Calculated properties

Calculations on the tetragonal BaMn2Sb2 (101) surface [I4/mmm] (film thickness 4.2 Å) with DFT-LDA (remark: not the ground state; doubtful: it includes the strain energy of another functional's geometry) yield a surface formation energy of 0.8 J/m². Calculations on the rhombohedral In2PAs (11-20) surface [R3m] (film thickness 4.2 Å) with r2SCAN meta-GGA yield a surface formation energy of 0.5 J/m². Calculations on the tetragonal SnS2 (110) surface [I-42d] (film thickness 10.9 Å) with DFT (PBE) yield a surface formation energy of 0.5 J/m². With DFT (PBEsol), we obtain for the (010) surface of AuGa [Pnma] (3.7 Å film) (remark: doubtful: it includes the strain energy of another functional's geometry) a surface formation energy of 1.0 J/m². With DFT (PBE), we obtain for the rhombohedral TaGe2Sb (11-20) surface [R3m] (film thickness 5.5 Å) (remark: doubtful: it includes the strain energy of another functional's geometry) a surface formation energy of 0.6 J/m². With DFT (PBE), we obtain for the tetragonal TiTaO4 (110) surface [I41md] (film thickness 9.5 Å) a surface formation energy of 0.9 J/m². With DFT (PBE), we obtain for the monoclinic PtPdSi2 (010) surface [P21/m] (film thickness 3.6 Å) a surface formation energy of 1.1 J/m². Calculations on the orthorhombic RbCuBr3 (010) surface [Pbcn] (film thickness 12.2 Å) with DFT (PBEsol) (remark: not the ground state) yield a surface formation energy of 0.1 J/m². With DFT-LDA, we obtain for the orthorhombic Fe3Ni2 (001) surface [Immm] (film thickness 19.7 Å) (remark: doubtful: it includes the strain energy of another functional's geometry) a surface formation energy of 2.9 J/m². Calculations on the rhombohedral Sc3AlN4 (11-20) surface [R-3m] (film thickness 7.8 Å) with SCAN (remark: doubtful: it includes the strain energy of another functional's geometry) yield a surface formation energy of 2.9 J/m². Calculations on the (001) surface of MgPb [C2/m] (5.4 Å film) with PET-OMat-S (machine-learned potential) yield a surface formation energy of 0.3 J/m². Calculations on the rhombohedral AgSnTeSe (11-20) surface [R3m] (film thickness 4.2 Å) with DFT (PBE) yield a surface formation energy of 0.2 J/m². Calculations on the FeB-type YNi (010) surface (film thickness 8.1 Å) with r2SCAN meta-GGA (remark: doubtful: it includes the strain energy of another functional's geometry) yield a surface formation energy of 1.4 J/m². Calculations on the trigonal Fe2Ni (10-11) surface [P-3m1] (film thickness 5.9 Å) with EAM (force field) yield a surface formation energy of 1.6 J/m². Calculations on the tetragonal Nb2VCN2 (110) surface [I4/mmm] (film thickness 8.6 Å) with PET-OMat-S (machine-learned potential) yield a surface formation energy of 1.1 J/m². Calculations on the orthorhombic Ta2O5 (010) surface [Cmmm] (film thickness 6.5 Å) with DFT (PBE) (remark: doubtful: it includes the strain energy of another functional's geometry) yield a surface formation energy of 0.7 J/m².